[DFT-r2SCAN] SrTiF6 (Fm-3m): density = 2.63 g/cm³, energy above competing phases = 14 meV/atom, cohesive energy = 5.38 eV/atom
[DFT-PBE] Bi2IO4Tb (P4/mmm): bulk modulus = 64 GPa
[r2SCAN+rVV10] Cl2K4P2Pd (Ima2): calculated least direct gap = 1.37 eV
[DFT-r2SCAN] AlSbSrTe4 (P21/c): formation energy = -0.82 eV per atom
[the RPA on formation and cohesion (on PBEsol's orbitals)] CaCo2Ge2 (I4/mmm): cohesive energy by the RPA = 3.93 eV per atom
[DFT-r2SCAN] C2NbTi3 (R-3m): formation energy = -0.68 eV per atom
[r2SCAN+rVV10] CaGa2O7Sb2 (R32): net magnetic moment = 0.00 μB per atom
[DFT-r2SCAN] K3O8V (I-42m): electronic permittivity by r2SCAN = 2.80
[DFT-r2SCAN] ilmenite-type CuO3V (R-3): net magnetic moment = 0.00 μB per atom
[DFT-r2SCAN] C2Mg2Ti (P-3m1): volume = 13.5 Å³ per atom
[DFT-r2SCAN] LuO6OsPb2 (P21/c): density = 10.62 g/cm³, energy above competing phases = 21 meV/atom, cohesive energy = 5.39 eV/atom
[DFT-r2SCAN] HgPtY (P-62m): volume = 21.5 Å³ per atom